Formula	Space group	Method	Result
orthorhombic La7Ru2Sn2	#44	r2SCAN	Sn-site Vzz -6.91 ×10²¹ V/m²; asymmetry parameter of the electric field gradient at Sn 0.80
LaAsSe	Cmce	r²SCAN+rVV10	calculated energy gap 0.00 eV
orthorhombic Rh8SbTe2	#71	r2SCAN	energy width ΔE of the hyperbolic window 0.00 eV; absorptive part ε2 of the interband dielectric function averaged from 800 to 2500 nm 47
tetragonal ScRhAu2	#119	r2SCAN	imaginary dielectric function ε2 (interband only) at 3 eV 14; imaginary dielectric function ε2 (interband only) at 5 eV 6.9